Calculated properties

AgCuSiTe4Zn in I-4 by HSE06 with spin-orbit coupling -> overall share of the valence edge's spins on one axis in HSE06 50 %, spin splitting at the conduction edge in HSE06 0.000 meV, linear coefficient of the conduction edge's spin splitting in HSE06 0.03 eV Å, share of Rashba's pattern in the conduction edge's spins in HSE06 0.00 %, valley splitting of the valence edge in HSE06 0.000 meV, excess of the least direct gap over the band gap with spin-orbit coupling in HSE06 0.00 eV